First-principles data

## Ta2CrZn (P4/mmm)
DFT (r2SCAN) results
bulk modulus B: 198 GPa

## Ti2FeNi9 (P4/mmm)
PET-OMat-S (machine-learned potential) results
bulk modulus B: 189 GPa

## ZrPdGe (Pnma)
PET-OMAD-S (machine-learned potential) results
bulk modulus B: 148 GPa

## RuP (Immm)
DFT-PBEsol results
bulk modulus B: 225 GPa

## Ca3Ag2Ga (P4/mmm)
HISS results
bulk modulus B: 35 GPa

## Mo2WGe2 (P4/mbm)
DFT (r2SCAN) results
bulk modulus B: 228 GPa

## MnAu2Al (Pmmm)
MACE-MPA-0 (machine-learned potential) results
remark: doubtful: it relaxed to a cell whose proportions differ from the given one's by over 8%
bulk modulus B: 125 GPa

## Ca2Cu3AlGa4 (P-4m2)
PET-OMat-S (machine-learned potential) results
bulk modulus B: 66 GPa

## Mg2Pb3S3Se2 (R-3m)
PET-OMat-S (machine-learned potential) results
bulk modulus B: 55 GPa

## NiAs-type AlAs (P6_3/mmc)
GFN1-xTB (tight binding) results
remark: doubtful: it relaxed to a cell whose proportions differ from the given one's by over 8%
bulk modulus B: 85 GPa
observed: bulk modulus 73 GPa (NiAs type, high-pressure phase, extrapolated to zero pressure, EDXD)

## NiMn2TiO6 (R3)
DFT (r2SCAN) results
bulk modulus B: 200 GPa

## CdZn3SnO6 (R3m)
SevenNet-0 (machine-learned potential) results
bulk modulus B: 129 GPa

## Ca5Au4Tl (P4/mmm)
SevenNet-0 (machine-learned potential) results
bulk modulus B: 45 GPa

## HfPdCoGa (F-43m)
DFT (r2SCAN) results
bulk modulus B: 164 GPa

## Ba4AsTe2Br (I4/mmm)
PET-OMAD-S+D3(BJ) (machine-learned potential) results
bulk modulus B: 32 GPa

## ZrNbSi2P2 (P4mm)
PET-OMAD-S (machine-learned potential) results
bulk modulus B: 144 GPa